In6Ir6Ca (space group Immm, no. 71) / r²SCAN / mean atoms-in-molecules (AIM) charge on Ca 1.40 e / mean atoms-in-molecules (AIM) charge on Ir -0.85 e / mean atoms-in-molecules (AIM) charge on In 0.61 e
CaRh2Al (space group P4/mmm) / r²SCAN / mean atoms-in-molecules (AIM) charge on Ca 1.23 e / mean atoms-in-molecules (AIM) charge on Rh -1.57 e / mean atoms-in-molecules (AIM) charge on Al 1.91 e
ZnNbF6 (space group P312) / r²SCAN / mean atoms-in-molecules (AIM) charge on Zn 1.56 e / mean atoms-in-molecules (AIM) charge on Nb 2.75 e / mean atoms-in-molecules (AIM) charge on F -0.72 e
Ni3SrSi2 (space group P6_3/mmc, no. 194) / r²SCAN / mean atoms-in-molecules (AIM) charge on Sr 1.36 e / mean atoms-in-molecules (AIM) charge on Ni -0.49 e / mean atoms-in-molecules (AIM) charge on Si 0.06 e
PdBiF6 (space group Fm-3m, no. 225) / r²SCAN / mean atoms-in-molecules (AIM) charge on Bi 2.40 e / mean atoms-in-molecules (AIM) charge on Pd 1.63 e / mean atoms-in-molecules (AIM) charge on F -0.67 e
BiSnIr (space group F-43m, no. 216) / r²SCAN / mean atoms-in-molecules (AIM) charge on Ir -1.12 e / mean atoms-in-molecules (AIM) charge on Sn 0.63 e / mean atoms-in-molecules (AIM) charge on Bi 0.49 e
ZnAg2Ca3 (space group Cmmm, no. 65) / r²SCAN / mean atoms-in-molecules (AIM) charge on Ca 1.32 e / mean atoms-in-molecules (AIM) charge on Ag -1.35 e / mean atoms-in-molecules (AIM) charge on Zn -1.26 e
Hf2RhIrBi2 (space group Pm) / r²SCAN / mean atoms-in-molecules (AIM) charge on Hf 1.70 e / mean atoms-in-molecules (AIM) charge on Rh -1.39 e / mean atoms-in-molecules (AIM) charge on Ir -1.76 e / mean atoms-in-molecules (AIM) charge on Bi -0.12 e
Zr3RhZn2 (space group P4/mmm) / r²SCAN / mean atoms-in-molecules (AIM) charge on Zr 1.27 e / mean atoms-in-molecules (AIM) charge on Rh -1.70 e / mean atoms-in-molecules (AIM) charge on Zn -1.06 e
Ga2AuSc (space group P4/mmm, no. 123) / r²SCAN / mean atoms-in-molecules (AIM) charge on Sc 1.52 e / mean atoms-in-molecules (AIM) charge on Au -1.18 e / mean atoms-in-molecules (AIM) charge on Ga -0.17 e
AuPrSb2 (space group P4/nmm, no. 129) / r²SCAN+rVV10 / mean atoms-in-molecules (AIM) charge on Pr 1.53 e / mean atoms-in-molecules (AIM) charge on Au -0.57 e / mean atoms-in-molecules (AIM) charge on Sb -0.48 e
ZnZr6Mg (space group P4/mmm, no. 123) / r²SCAN / mean atoms-in-molecules (AIM) charge on Mg 1.42 e / mean atoms-in-molecules (AIM) charge on Zr -0.01 e / mean atoms-in-molecules (AIM) charge on Zn -1.35 e